{"formula": "InAl3P4", "sg": "P-43m", "case": "Hf on In's site, an ordered alloy", "xc": "DD-RSH-CAM", "shortest Hf–P bond length, q = +1 [Å]": 2.50, "off-centre displacement of the Hf atom at charge +1 [Å]": 0.02, "shortest Hf–P bond length, q = 0 [Å]": 2.51, "off-centre displacement of the Hf atom at charge 0 [Å]": 0.01}